At the LAK level, Hf$_2$Ti$_3$N$_5$ [Immm, no. 71] shows a density of states within about 0.4 eV of the Fermi level of 0.383 states/eV per atom.
At the LDA level, Cd$_\text{Al}$ (next to 4 Ag and 8 Al) in Ag$_3$Al$_4$ [I4/mmm, no. 139] (1 out of 20) shows a density of states within about 0.4 eV of the Fermi level of 0.309 states/eV per atom.